DFT results

tetragonal CaLi2OSe (space group P4/mmm) was studied in PBEsol, where its lowest optical phonon at the zone centre (negative if imaginary) equals 52.36 cm⁻¹, its mean electronic relative permittivity equals 5.036, its long-wavelength refractive index (mean over directions) equals 2.244 and its birefringence (extraordinary less ordinary index) equals -0.050.

Within HSE06, L12 Fe3Pt (space group Pm-3m) (-3% biaxial strain in the (111) plane) (remark: doubtful: the cells may be in different spin or electronic states, so their differences needn't come from the stated change) is found to have a lowest optical phonon at the zone centre (negative if imaginary) of 121.0 cm⁻¹.

Within MACE-MPA-0 (machine-learned potential), tetragonal CuIr2W (space group I4/mmm) is found to have a lowest optical phonon at the zone centre (negative if imaginary) of 115.3 cm⁻¹.

Within EAM (force field), monoclinic WMoTa10 (space group C2/m) ((001) biaxial strain, ε = +1.5%) is found to have a lowest optical phonon at the zone centre (negative if imaginary) of 72.28 cm⁻¹.